Computed values

When the complex formed by a phosphorus-on-carbon substitution and the hydrogen interstitial in 4H-SiC (4H polytype, charge +1, spin 1/2, on the hexagonal site of C, about Cs symmetry, nucleus: H with 1 P at 1.72 Å and 1 Si at 1.95 Å, part of the defect and with the most spin) is calculated with HSE (remark: this charge is never the stable one), the isotropic hyperfine constant a of the ¹H nucleus is 797 MHz, the electron–nuclear dipolar coupling A<sub>dip</sub> of ¹H (A∥ = A<sub>iso</sub> + 2A_dip) is 2.15 MHz, the integrated spin magnetization in the atom's Voronoi volume is 0.373 electrons, the local s-channel spin population (PAW-sphere projection) is 0.206 electrons and the atomic p spin population ρ<sub>p</sub> (PAW sphere) is 0.001 electrons.